Simulation summary

| formula | space group | case | functional | remark | result |
|---|---|---|---|---|---|
| zinc-blende InP | F-43m | Ru on In's site, in its lowest form at each charge | r²SCAN | - | relaxation volume (charge 0) -17.1 Å³; slope of the formation energy with tensile biaxial strain in the (001) plane (charge 0, minimum over orientations) 33 meV/%; slope of the formation energy with tensile biaxial strain in the (001) plane (charge 0, maximum over orientations) 82 meV/%; slope of the formation energy with tensile strain under uniaxial stress along [110] (charge 0, minimum over orientations) -12 meV/%; slope of the formation energy with tensile strain under uniaxial stress along [110] (charge 0, maximum over orientations) 45 meV/% |
| c-In2O3 | - | substitutional silver on the indium site (AgIn), charge +1, spin 1/2, on the In site with 6 O at a mean 2.18 Å, about Ci symmetry, nucleus: In with 6 O at 2.13 to 2.22 Å, 3.87 Å from the atom with the most spin, mean of 2 alike | r2SCAN on HSE06 geometries | - | net spin on the atom (in its Voronoi cell) 0.001 electrons |
| α-Al2O3 | - | tantalum interstitial defect (Ta(i)), N↑ − N↓ equivalent to 0 μB at q = +3 and 1 μB at q = +2, higher-lying local minimum at q = +2 | DD-r2SCAN | one charge is never the lowest (negative U); it has rearranged away from the named sites; such values missed their lab check | vertical emission energy if radiative (electron capture at charge +3) 2.54 eV; vertical photoionization energy (electron release from charge +2) 4.94 eV; vertical emission energy if radiative (hole capture at charge +2) 5.21 eV; vertical photoionization energy (hole release from charge +3) 7.61 eV |
| non-crystalline HfO2 carrying 6.7 fluorine atoms per nm² of surface | - | surface Hf atom (bonded to 5 F and O, and to N of the adsorbate; 1.7 Å below the adsorbate-free surface's top heavy atom) beside intact adsorbed N2H4, coverage 0.84 × 10¹⁴ cm⁻² | HSE06 ΔSCF on r2SCAN+rVV10 geometries | its lab check passed, but had no case like this; one small patch, and a learned potential made the glass; the surface is metastable, as it has a lower form; a bond of the surface opens; less sure for a transition metal in a compound | core-level Hf 4f7/2 binding-energy shift (relative to the substrate's own line) 1.40 eV |
| TiSi2 | No. 70 | randomly placed Nb atoms on Ti sites, 11.9 defects per 100 lattice sites, i.e. 36% of the Ti sublattice, static lattice, directionally averaged | r2SCAN + Kubo-Greenwood on PBEsol geometries | the extrapolation to zero broadening is over 20% unsure | residual resistivity 20.6 μΩ cm; residual resistivity per defect concentration 1.7 μΩ cm per % of sites |
| diamond-cubic Ge | No. 227 | substitutional lead (PbGe), electrically neutral | r2SCAN + T-matrix | not checked against measurements | lowest resonant phonon-scattering frequency (sharp or broad, from the scattering phase shifts) 1.6 THz |
| the reaction Ru(acac)2(CO)2* → Ru(acac)(CO)2* + acac* on Ru(10-15) precovered with 5.9 O per nm² | - | 1.69 nm² cell, acac: acetylacetonate | harmonic transition-state theory on optB88-vdW//rev-vdW-DF2 | the same calculation in rev-vdW-DF2 missed its lab check on clean surfaces' barriers; the layer rearranges into a higher form than its reference, and a lower one may exist; the search may have missed a lower arrangement of the layer; DFT didn't follow the whole path; may be too fast, as any rise to the separated fragments isn't counted | log10 of the forward rate constant in s⁻¹ (200 °C) 2.2; log10 of the forward rate constant in s⁻¹ (300 °C) 4.3; log10 of the forward rate constant in s⁻¹ (400 °C) 5.7; log10 of the reaction probability per collision from the gas (300 °C, if the layer doesn't block it) 0.0 |
| atomic P on the Ti(0001) surface | - | 1.9 P atoms/nm², most stable site | rev-vdW-DF2 | magnetic, but relaxed without spin | height of P above the clean surface's top atoms 1.49 Å; distance from P to the nearest Ti 2.38 Å; Bader charge of P -1.28 e |